Calculated properties

## BInNb2 (P63/mmc, #194)
DFT-r2SCAN results
crystallographic density Dx: 7.83 g/cm^3
energy above the convex hull of competing phases: 19 meV/atom
cohesive energy of the solid: 5.84 eV/atom
Fermi-level density of states: 0.25 per eV per atom

## SrRuO4 (I41/a), (001) surface
DFT-r2SCAN results
ionisation energy: 5.36 eV

## (021) B8GaNi9 surface (Cmcm, #63), no spin
DFT-r2SCAN results
E_surf: 2.04 J/m2

## LiN2NiSr2 (Pmmm, #47)
DFT-r2SCAN results
calculated electronic band gap: 0.12 eV

## (114) La3P4Rh4 surface (Immm, #71)
DFT-r2SCAN results
electron work function: 3.41 eV

## AuLaO3 (Pbcm, #57), interstitial H (H_i)
DFT-r2SCAN results
single-atom hydrogen binding energy in the host: -0.43 eV
V(host + one H atom) − V(host): 3.6 Å³
total magnetic moment of the cell with one extra H atom relative to the pristine cell: 1 μB

## Ag24FeSn7 (Imm2, #44)
DFT (LDA) results
bulk modulus B0: 118 GPa

## (100) NbO5V surface (Pnma, #62)
the study of adsorption in HSE06 (starting from r2SCAN's structures) results
E_ads of CO (HSE06): -0.32 eV

## (0001) gamma-platinum dibismuthide surface
DFT-r2SCAN results
E_surf: 0.18 J/m2

## ZrNb2N (P4/nmm), (110) surface
DFT-r2SCAN results
electron work function: 3.84 eV

## Mg3CdSe4 (Pmn21), (010) surface
DFT-r2SCAN results
E_surf: 0.43 J/m2

## MoO4Sr2 (Cmce, #64)
r2SCAN+U+rVV10 results
average volume per atom: 14.3 Å³ per atom

## (10-1) GePdSb surface (P21/c, #14)
RPBE results
electron work function: 4.48 eV

## (112) Ni6WZn surface (P4/mmm, #123), no spin
DFT-r2SCAN results
E_surf: 2.35 J/m2

## Ba8BeO16Sn7 (P1, #1)
r2SCANh results
net spin moment: 0.00 μB per atom

## Al5HoNi2 (Immm, #71), interstitial Zn (Zn_i)
DFT-r2SCAN results
remark: 4f moments left out
single-atom zinc binding energy in the host: -1.69 eV
single-Zn insertion potential: -0.84 V
V(host + one Zn atom) − V(host): 16.3 Å³
total magnetic moment of the cell with one extra Zn atom relative to the pristine cell: 0.00 μB

## Heusler Co2MnSn, interstitial Be (Be_i)
DFT-r2SCAN results
remark: sensitive to the k-mesh
single-atom beryllium binding energy in the host: -2.77 eV

## (100) GeC6P2H18Cl4 surface (P21/c, #14)
r2SCAN+rVV10 results
E_surf: 0.12 J/m2

## BaZnSb2 (P4/nmm), (101) surface
r2SCAN+rVV10 results
E_surf: 0.57 J/m2

## Hf3N2O3 (Cmcm, #63), N vacancy defect (Vac_N)
the study of a defect (r2SCAN, against HSE06's band edges) results
defect formation energy E_f (EF at midgap, most favorable chemical potentials): 1.91 eV

## (0001) TaW4 surface (R-3m, #166)
DFT-r2SCAN results
electron work function: 4.20 eV

## LiCuTe (P4/nmm)
r2SCAN+rVV10 results
bulk modulus B0: 45 GPa

## CeMoN2 (Pnma), (011) surface
DFT-r2SCAN results
electron work function: 1.78 eV

## Ca7MgV8O16 (C2/m), (13-1) surface
DFT-r2SCAN results
remark: may be polar
E_surf: 1.24 J/m2